| Compound | Symmetry | System | Method | Remark | Mean phonon-defect scattering rate from the force-constant change alone (2 THz) [ns⁻¹] | Mean phonon-defect scattering rate from the force-constant change alone (3 THz) [ns⁻¹] | Mean phonon-defect scattering rate from the force-constant change alone (4 THz) [ns⁻¹] | Mean phonon-defect scattering rate from the force-constant change alone (6 THz) [ns⁻¹] | Mean phonon-defect scattering rate from the force-constant change alone (8 THz) [ns⁻¹] | Mean phonon-defect scattering rate from the force-constant change alone (12 THz) [ns⁻¹] |
|---|---|---|---|---|---|---|---|---|---|---|
| 3C-SiC | F-43m | Au on C's site, charge +3, no free-carrier scattering, 1e20 defects/cm³ | HSE06 (partly with r2SCAN force constants) + T-matrix and Boltzmann transport | the same calculation in r2SCAN missed its lab check on dopants that give free carriers; the defect's scattering is probably a little low; from a small supercell, whose images affect the defect strongly | 0.23 | 1.5 | 11 | 89 | 110 | 110 |